N3 Zr5 (P6̄2m, no. 189) by DFT (r2SCAN) → cohesive energy (E_coh) 6.18 eV per atom
Be6 Co1 Ni1 (P4/mmm, no. 123) by DFT (r2SCAN) → cohesive energy (E_coh) 4.27 eV per atom, DOS at the Fermi level 0.177 per eV per atom
Ti3 Zn1 (Pm3̄m, no. 221) by DFT (r2SCAN) → cohesive energy (E_coh) 3.99 eV per atom
Co1 F6 Na1 Ni1 (Pc, no. 7) by DFT (r2SCAN) → cohesive energy (E_coh) 4.13 eV per atom
Ni4Al4SnSi (P3m1) by DFT (PBE) → cohesive energy (E_coh) 4.54 eV per atom, DOS at the Fermi level 0.26 per eV per atom
K2 O6 Ru1 Sb1 (R3̄, no. 148) by DFT (r2SCAN) → cohesive energy (E_coh) 4.32 eV per atom
I2 Mg5 Se4 (P3̄m1, no. 164) by r²SCAN+rVV10 → cohesive energy (E_coh) 3.45 eV per atom
Cu2Mn3O8 (C2/m) by DFT (r2SCAN) → cohesive energy (E_coh) 4.69 eV per atom
LaCoO₃ (lanthanum cobaltite) (P1̄, no. 2) by DFT (r2SCAN) → cohesive energy (E_coh) 5.99 eV per atom
ordered Mg₀.₄Cd₀.₆S (R3m, no. 160) by r²SCAN+rVV10 → cohesive energy (E_coh) 3.41 eV per atom
Na2 Nb1 O6 Ru1 (R3̄, no. 148) by DFT (r2SCAN) → cohesive energy (E_coh) 5.24 eV per atom
ThCr2Si2-type LaCo2Si2 (I4/mmm) by DFT (r2SCAN) → cohesive energy (E_coh) 5.19 eV per atom
CsGeCl₃ (cesium germanium chloride) (P2₁2₁2₁, no. 19) by r²SCAN+rVV10 → cohesive energy (E_coh) 3.33 eV per atom
Na1 O6 Ru1 Te1 (P2/c, no. 13) by r²SCAN+rVV10 → cohesive energy (E_coh) 4.32 eV per atom
Fe3 Li4 Ni1 O8 (C2, no. 5) by DFT (r2SCAN) → cohesive energy (E_coh) 4.79 eV per atom
Cl1 S1 Ta1 (P31m, no. 157) by r²SCAN+rVV10 → cohesive energy (E_coh) 5.54 eV per atom